addition channel of the gas-phase MoO2F2 + H2 reaction leading to MoH(O)(OH)F2 / transition-state theory with Eckart tunneling on CCSD(T)//ωB97X-D3(BJ) (remark: not checked against measurements; may be far slower at low pressure; its basis overbinds saddles with such heavy atoms, so the barrier is probably too low) / log₁₀[k∞(100 °C)/(cm³ molec⁻¹ s⁻¹)]: -34.0 / log₁₀[k∞(200 °C)/(cm³ molec⁻¹ s⁻¹)]: -29.6 / log₁₀[k∞(300 °C)/(cm³ molec⁻¹ s⁻¹)]: -26.5 / log₁₀[k∞(400 °C)/(cm³ molec⁻¹ s⁻¹)]: -24.4
the gas-phase addition Mo((CH3)3CN)2(N(CH3)2)2 + H2O → Mo((CH3)3CNH)((CH3)3CN)(N(CH3)2)2(OH) / transition-state theory with Eckart tunneling on PBE0-D3(BJ)//ωB97X-D3(BJ) (remark: not checked against measurements; may be far slower at low pressure) / log₁₀[k∞(100 °C)/(cm³ molec⁻¹ s⁻¹)]: -21.4 / log₁₀[k∞(200 °C)/(cm³ molec⁻¹ s⁻¹)]: -20.1 / log₁₀[k∞(300 °C)/(cm³ molec⁻¹ s⁻¹)]: -19.1 / log₁₀[k∞(400 °C)/(cm³ molec⁻¹ s⁻¹)]: -18.4
the gas-phase oxidative addition RhCl(CO)2 + NH3 → RhH(NH2)Cl(CO)2 / transition-state theory with Eckart tunneling on PW6B95-D3(BJ)//ωB97X-D3(BJ) (remark: the same calculation in ωB97M-V missed its lab check on rates; may be far slower at low pressure; the pair may be trapped as a complex) / log₁₀[k∞(100 °C)/(cm³ molec⁻¹ s⁻¹)]: -22.8 / log₁₀[k∞(200 °C)/(cm³ molec⁻¹ s⁻¹)]: -20.9 / log₁₀[k∞(300 °C)/(cm³ molec⁻¹ s⁻¹)]: -19.6 / log₁₀[k∞(400 °C)/(cm³ molec⁻¹ s⁻¹)]: -18.6
the gas-phase insertion Si(CH3)4 + SiH2 → CH3SiH2Si(CH3)2CH3 / transition-state theory with Eckart tunneling on PW6B95-D3(BJ)//ωB97X-D3(BJ) (remark: the same calculation in ωB97M-V missed its lab check on rates; may be far slower at low pressure) / log₁₀[k∞(100 °C)/(cm³ molec⁻¹ s⁻¹)]: -18.0 / log₁₀[k∞(200 °C)/(cm³ molec⁻¹ s⁻¹)]: -17.1 / log₁₀[k∞(300 °C)/(cm³ molec⁻¹ s⁻¹)]: -16.5 / log₁₀[k∞(400 °C)/(cm³ molec⁻¹ s⁻¹)]: -16.0
homogeneous gas reaction in which SiHCl3 and BH3 swap ligands to yield SiH2Cl2 and BH2Cl / transition-state theory with Eckart tunneling on PW6B95-D3(BJ)//ωB97X-D3(BJ) (remark: not checked against measurements) / log₁₀[k∞(100 °C)/(cm³ molec⁻¹ s⁻¹)]: -18.9 / log₁₀[k∞(200 °C)/(cm³ molec⁻¹ s⁻¹)]: -17.7 / log₁₀[k∞(300 °C)/(cm³ molec⁻¹ s⁻¹)]: -16.9 / log₁₀[k∞(400 °C)/(cm³ molec⁻¹ s⁻¹)]: -16.3
homogeneous gas reaction in which WCl6 and AlH(CH3)2 swap ligands to yield WHCl5 and Al(CH3)2Cl / transition-state theory with Eckart tunneling on PBE0-D3(BJ)//ωB97X-D3(BJ) (remark: not checked against measurements) / log₁₀[k∞(100 °C)/(cm³ molec⁻¹ s⁻¹)]: -16.0 / log₁₀[k∞(200 °C)/(cm³ molec⁻¹ s⁻¹)]: -15.5 / log₁₀[k∞(300 °C)/(cm³ molec⁻¹ s⁻¹)]: -15.2 / log₁₀[k∞(400 °C)/(cm³ molec⁻¹ s⁻¹)]: -14.9
oxidative addition reaction Pt(CH3)2 + CH3OH → PtH(CH3O)(CH3)2 in the gas phase / transition-state theory with Eckart tunneling on r²SCAN-D4//ωB97X-D3(BJ) (remark: the same calculation in ωB97M-V missed its lab check on rates; may be far slower at low pressure) / log₁₀[k∞(100 °C)/(cm³ molec⁻¹ s⁻¹)]: -20.2 / log₁₀[k∞(200 °C)/(cm³ molec⁻¹ s⁻¹)]: -18.9 / log₁₀[k∞(300 °C)/(cm³ molec⁻¹ s⁻¹)]: -18.0 / log₁₀[k∞(400 °C)/(cm³ molec⁻¹ s⁻¹)]: -17.4
the gas-phase reaction WCl5 + Si(NH2)4 → W(NHSi(NH2)3)Cl4 + HCl, second reactant: a molecular model of an amino group; surface modeled: silicon nitride / transition-state theory with Eckart tunneling on r²SCAN-D4//ωB97X-D3(BJ) (ωB97X-V for some structures) (remark: not checked against measurements; another of the model's groups binds in the highest saddle, which may lie too low; a far lower saddle may exist; overstated, as the saddle lies below the reactants; strong spin-orbit coupling is left out) / log₁₀[k∞(100 °C)/(cm³ molec⁻¹ s⁻¹)]: -14.5 / log₁₀[k∞(200 °C)/(cm³ molec⁻¹ s⁻¹)]: -14.8 / log₁₀[k∞(300 °C)/(cm³ molec⁻¹ s⁻¹)]: -15.0 / log₁₀[k∞(400 °C)/(cm³ molec⁻¹ s⁻¹)]: -15.1
gas-phase reaction Ru(EtCp)2 + Si(OH)(NH2)3 → Ru(OSi(NH2)3)(EtCp) + EtCpH, second reactant: a molecular model of a silanol on nitride; surface modeled: silicon nitride; EtCpH: 1-ethylcyclopentadiene / transition-state theory with Eckart tunneling on PBE0-D3(BJ)//ωB97X-D3(BJ) (remark: not checked against measurements; another of the model's groups binds in the highest saddle, which may lie too low; part of the path wasn't followed, so the barrier may be higher) / log₁₀[k∞(100 °C)/(cm³ molec⁻¹ s⁻¹)]: -38.7 / log₁₀[k∞(200 °C)/(cm³ molec⁻¹ s⁻¹)]: -34.0 / log₁₀[k∞(300 °C)/(cm³ molec⁻¹ s⁻¹)]: -30.9 / log₁₀[k∞(400 °C)/(cm³ molec⁻¹ s⁻¹)]: -28.7
gas-phase reaction Ru(chd)(CO)2 + Si(CH3)(OSiH3)3 → Ru(Si(OSiH3)3)(CH3)(chd)(CO)2, second reactant: a molecular model of a methyl; surface modeled: a low-k organosilicate; chd: 1,3-cyclohexadiene / transition-state theory with Eckart tunneling on PW6B95-D3(BJ)//ωB97X-D3(BJ) (remark: not checked against measurements) / log₁₀[k∞(100 °C)/(cm³ molec⁻¹ s⁻¹)]: -22.6 / log₁₀[k∞(200 °C)/(cm³ molec⁻¹ s⁻¹)]: -21.5 / log₁₀[k∞(300 °C)/(cm³ molec⁻¹ s⁻¹)]: -20.7 / log₁₀[k∞(400 °C)/(cm³ molec⁻¹ s⁻¹)]: -20.1
homogeneous gas reaction in which SiBr4 and Al(CH3)3 swap ligands to yield SiBr3CH3 and Al(CH3)2Br / transition-state theory with Eckart tunneling on PW6B95-D3(BJ)//ωB97X-D3(BJ) (remark: not checked against measurements) / log₁₀[k∞(100 °C)/(cm³ molec⁻¹ s⁻¹)]: -25.0 / log₁₀[k∞(200 °C)/(cm³ molec⁻¹ s⁻¹)]: -22.9 / log₁₀[k∞(300 °C)/(cm³ molec⁻¹ s⁻¹)]: -21.4 / log₁₀[k∞(400 °C)/(cm³ molec⁻¹ s⁻¹)]: -20.4
addition channel of the gas-phase MoO2Br2 + SiH4 reaction leading to Mo(SiH3O)(OH)Br2 / transition-state theory with Eckart tunneling on ωB97M-V//ωB97X-D3(BJ) (remark: not checked against measurements; needs a change of spin, so may be far slower; may be far slower at low pressure; a path in another spin may be far faster) / log₁₀ k∞ at 100 °C (singlet PES, k∞ in cm³ molec⁻¹ s⁻¹): -38.6 / log₁₀ k∞ at 200 °C (singlet PES, k∞ in cm³ molec⁻¹ s⁻¹): -33.5 / log₁₀ k∞ at 300 °C (singlet PES, k∞ in cm³ molec⁻¹ s⁻¹): -30.0 / log₁₀ k∞ at 400 °C (singlet PES, k∞ in cm³ molec⁻¹ s⁻¹): -27.5
the gas-phase silylation GeCl4 + SiH2Cl2 → GeCl3SiHCl2 + HCl / transition-state theory with Eckart tunneling on r²SCAN-D4//ωB97X-D3(BJ) (remark: not checked against measurements) / log₁₀[k∞(100 °C)/(cm³ molec⁻¹ s⁻¹)]: -45.3 / log₁₀[k∞(200 °C)/(cm³ molec⁻¹ s⁻¹)]: -38.7 / log₁₀[k∞(300 °C)/(cm³ molec⁻¹ s⁻¹)]: -34.4 / log₁₀[k∞(400 °C)/(cm³ molec⁻¹ s⁻¹)]: -31.3
gas-phase reaction MoOF4 + SiH(OSiH3)3 → MoH(OSi(OSiH3)3)F4, second reactant: a molecular model of a hydride; surface modeled: silica / transition-state theory with Eckart tunneling on PW6B95-D3(BJ)//ωB97X-D3(BJ) (remark: not checked against measurements) / log₁₀[k∞(100 °C)/(cm³ molec⁻¹ s⁻¹)]: -31.5 / log₁₀[k∞(200 °C)/(cm³ molec⁻¹ s⁻¹)]: -28.1 / log₁₀[k∞(300 °C)/(cm³ molec⁻¹ s⁻¹)]: -25.8 / log₁₀[k∞(400 °C)/(cm³ molec⁻¹ s⁻¹)]: -24.2
gas-phase formation of SiCl3OCHO and HCl from SiCl4 and HCOOH by protonolysis / transition-state theory with Eckart tunneling on PW6B95-D3(BJ)//ωB97X-D3(BJ) (remark: the same calculation in ωB97M-V missed its lab check on rates) / log₁₀[k∞(100 °C)/(cm³ molec⁻¹ s⁻¹)]: -25.7 / log₁₀[k∞(200 °C)/(cm³ molec⁻¹ s⁻¹)]: -23.4 / log₁₀[k∞(300 °C)/(cm³ molec⁻¹ s⁻¹)]: -21.8 / log₁₀[k∞(400 °C)/(cm³ molec⁻¹ s⁻¹)]: -20.7
gas-phase formation of MoO2(NH2NH)Br and HBr from MoO2Br2 and N2H4 by protonolysis / transition-state theory with Eckart tunneling on ωB97M-V//ωB97X-D3(BJ) (remark: this method missed its lab check on rates) / log₁₀[k∞(100 °C)/(cm³ molec⁻¹ s⁻¹)]: -16.4 / log₁₀[k∞(200 °C)/(cm³ molec⁻¹ s⁻¹)]: -16.2 / log₁₀[k∞(300 °C)/(cm³ molec⁻¹ s⁻¹)]: -16.0 / log₁₀[k∞(400 °C)/(cm³ molec⁻¹ s⁻¹)]: -15.8
the gas-phase reaction SiCl(CH3)3 + Si(NH2)4 → Si(CH3)3(NH2) + SiCl(NH2)3, second reactant: a molecular model of an amino group; surface modeled: silicon nitride / transition-state theory with Eckart tunneling on ωB97M-V//ωB97X-D3(BJ) (remark: not checked against measurements) / log₁₀[k∞(100 °C)/(cm³ molec⁻¹ s⁻¹)]: -25.8 / log₁₀[k∞(200 °C)/(cm³ molec⁻¹ s⁻¹)]: -23.6 / log₁₀[k∞(300 °C)/(cm³ molec⁻¹ s⁻¹)]: -22.2 / log₁₀[k∞(400 °C)/(cm³ molec⁻¹ s⁻¹)]: -21.2
gas-phase abstraction reaction of H atoms with SnCl2 to give SnCl and HCl / transition-state theory with Eckart tunneling on PBE0-D3(BJ)//ωB97X-D3(BJ) (remark: overstated, as the saddle lies below the reactants) / log₁₀[k∞(100 °C)/(cm³ molec⁻¹ s⁻¹)]: -8.8 / log₁₀[k∞(200 °C)/(cm³ molec⁻¹ s⁻¹)]: -9.0 / log₁₀[k∞(300 °C)/(cm³ molec⁻¹ s⁻¹)]: -9.1 / log₁₀[k∞(400 °C)/(cm³ molec⁻¹ s⁻¹)]: -9.3
homogeneous gas reaction in which TiF4 and Zn(C2H5)2 swap ligands to yield Ti(C2H5)F3 and Zn(C2H5)F / transition-state theory with Eckart tunneling on PW6B95-D3(BJ)//ωB97X-D3(BJ) (remark: not checked against measurements) / log₁₀[k∞(100 °C)/(cm³ molec⁻¹ s⁻¹)]: -17.2 / log₁₀[k∞(200 °C)/(cm³ molec⁻¹ s⁻¹)]: -16.6 / log₁₀[k∞(300 °C)/(cm³ molec⁻¹ s⁻¹)]: -16.3 / log₁₀[k∞(400 °C)/(cm³ molec⁻¹ s⁻¹)]: -16.1
gas-phase oxidative addition of NH3 to Ir(Me-amd)(CO)2 to give IrH(Me-amd)(NH2)(CO)2, Me-amd: N,N'-dimethylacetamidinate / transition-state theory with Eckart tunneling on PW6B95-D3(BJ)//ωB97X-D3(BJ) (remark: the same calculation in ωB97M-V missed its lab check on rates; may be far slower at low pressure) / log₁₀[k∞(100 °C)/(cm³ molec⁻¹ s⁻¹)]: -35.6 / log₁₀[k∞(200 °C)/(cm³ molec⁻¹ s⁻¹)]: -31.0 / log₁₀[k∞(300 °C)/(cm³ molec⁻¹ s⁻¹)]: -28.0 / log₁₀[k∞(400 °C)/(cm³ molec⁻¹ s⁻¹)]: -25.8
the gas-phase silylation WCl5 + Si2H6 → W(SiH3)Cl4 + SiH3Cl / transition-state theory with Eckart tunneling on PW6B95-D3(BJ)//ωB97X-D3(BJ) (remark: not checked against measurements; strong spin-orbit coupling is left out) / log₁₀[k∞(100 °C)/(cm³ molec⁻¹ s⁻¹)]: -28.4 / log₁₀[k∞(200 °C)/(cm³ molec⁻¹ s⁻¹)]: -25.5 / log₁₀[k∞(300 °C)/(cm³ molec⁻¹ s⁻¹)]: -23.5 / log₁₀[k∞(400 °C)/(cm³ molec⁻¹ s⁻¹)]: -22.2
the gas-phase reaction Si(CH3)3(OCH3) + cyclo[NHSiH2NHSiH2] → Si(CH3)3(cyclo[NSiH2NHSiH2]) + CH3OH, second reactant: a molecular model of a silazane ring of two Si; surface modeled: silicon nitride / transition-state theory with Eckart tunneling on PBE0-D3(BJ)//ωB97X-D3(BJ) (remark: not checked against measurements; a structure keeps a stray imaginary mode) / log₁₀[k∞(100 °C)/(cm³ molec⁻¹ s⁻¹)]: -34.9 / log₁₀[k∞(200 °C)/(cm³ molec⁻¹ s⁻¹)]: -30.9 / log₁₀[k∞(300 °C)/(cm³ molec⁻¹ s⁻¹)]: -28.2 / log₁₀[k∞(400 °C)/(cm³ molec⁻¹ s⁻¹)]: -26.3
the gas-phase reaction Mo(cyclo[CH2CHCHCHCHCHCH])(CO)2 + Si(OH)2(OSiH3)2 → MoH(cyclo[CH2CHCHCHCHCHCH])(OSi(OH)(OSiH3)2)(CO)2, second reactant: a molecular model of a geminal silanol; surface modeled: silica / transition-state theory with Eckart tunneling on PW6B95-D3(BJ)//ωB97X-D3(BJ) (remark: not checked against measurements; overstated, as the saddle lies below the reactants) / log₁₀[k∞(100 °C)/(cm³ molec⁻¹ s⁻¹)]: -16.5 / log₁₀[k∞(200 °C)/(cm³ molec⁻¹ s⁻¹)]: -16.6 / log₁₀[k∞(300 °C)/(cm³ molec⁻¹ s⁻¹)]: -16.7 / log₁₀[k∞(400 °C)/(cm³ molec⁻¹ s⁻¹)]: -16.7
the gas-phase insertion Pt(CH3)2(cod) + SiF2 → Pt(SiF2CH3)(CH3)(cod), cod: 1,5-cyclooctadiene / transition-state theory with Eckart tunneling on r²SCAN-D4//ωB97X-D3(BJ) (remark: the same calculation in ωB97M-V missed its lab check on rates; overstated, as the saddle lies below the reactants; may be far slower at low pressure) / log₁₀[k∞(100 °C)/(cm³ molec⁻¹ s⁻¹)]: -9.5 / log₁₀[k∞(200 °C)/(cm³ molec⁻¹ s⁻¹)]: -9.9 / log₁₀[k∞(300 °C)/(cm³ molec⁻¹ s⁻¹)]: -10.7 / log₁₀[k∞(400 °C)/(cm³ molec⁻¹ s⁻¹)]: -11.4